First-principles data

We ran DFT-HSE06 on a Si vacancy decorated with 3 H atoms near the interface of HfSiO4 on Si(001) (interface 1 (HfSiO4 on the upper Si(001) face), 3.1 Å into the Si) (remark: one site in one model; includes a wider rearrangement of the stack; the defect moves or rebonds away from this site; not checked against measurements) and found that its binding energy of 3 H relative to free atoms (positive = bound), in charge state 0 before and after is 7.46 eV, its binding energy of 3 H relative to free atoms (positive = bound), in charge state -1 before and after is 7.86 eV, its binding energy w.r.t. 3 gas-phase H atoms (positive when bound), Fermi level at the valence band edge of Si is 7.71 eV, its Eb relative to 3 isolated H atoms (Eb > 0 if bound), EF at midgap of Si is 7.46 eV and its binding energy w.r.t. 3 gas-phase H atoms (positive when bound), Fermi level at the conduction band edge of Si is 7.63 eV.